Calculated properties

Ti2Ir2Au [P4/mbm], neutral Ir interstitial, 30-atom cell, from the pure elements by r²SCAN+D3(BJ)+SOC (remark: doubtful: it includes the strain energy of another functional's geometry) => E_form 2.3 eV
Ba4LiAg3Hf2S10 [P1, triclinic] by PBE0 (remark: doubtful: it includes the strain energy of another functional's geometry) => formation energy referenced to the C2/m phases of Ba2Li2HfS5 and Ba2Ag2HfS5 -0.561 meV/atom
Y4N2SSe2 [C2/m, monoclinic] by DFT (r2SCAN) => mean nearest-neighbour (NN) distance of selenium for a coordination number of 6 3.057 Å
Ni6Zn2Ge (nickel zinc germanide) [P-62m, hexagonal], (10-10) face, 11.7 Å film by DFT (r2SCAN) => work function Φ 4.8 eV
Zr-Au-Zn compound Zr3Au2Zn4 [C2/m, monoclinic], (001) face, 14.0 Å film by hybrid DFT (HSE06) => work function Φ 4.2 eV
Rh5Ge7 [I4mm], neutral Ge vacancy (site 3 of 3), 36-atom cell by DFT (PBEsol) => N(E) within ~0.4 eV of EF 0.445 states/eV per atom
Sr-Cu-Ga compound Sr2CuGa [R3m, rhombohedral], Zr substituting for Sr (Zr_Sr) (site 1 of 2), 1 in 14 by PET-MAD-S 1.6 (machine-learned potential) => substitutional energy 0.9 eV
La-Pt-Pd-Sn compound La2Pt3PdSn2 [P3m1, trigonal] by hybrid DFT (HSE06) (remark: doubtful: it includes the strain energy of another functional's geometry) => formation energy -1.1 eV atom⁻¹
scandium digermanide [Cmcm, orthorhombic], As substituting for Ge (As_Ge) (next to 2 Ge and 6 Sc), 1 in 36 by DFT (r2SCAN) (remark: doubtful) => N(E) within ~0.4 eV of EF 0.353 states/eV per atom
ordered GaSe0.625S0.375 [P3m1, trigonal] by HSE06+D3(BJ) => theoretical largest eigenvalue gap in the neighborhood of the Fermi level 1.987 eV, theoretical HOMO-LUMO gap 1.987 eV
LaTlSSe [R3m], (11-20) surface, 10.7 Å film by DFT (r2SCAN) => EA 2.5 eV
Fe-Pt-Pd compound Fe3Pt2Pd [P2/m, monoclinic] by PET-OMat-S (machine-learned potential) => VRH shear modulus G 133.4 GPa, isotropic Young's modulus in the Voigt–Reuss–Hill (VRH) scheme 324.8 GPa, Poisson's ratio (Voigt–Reuss–Hill average) 0.217, polycrystalline P-wave velocity 5.104 km/s, polycrystalline transverse sound velocity 3.067 km/s, θD^el 430.0 K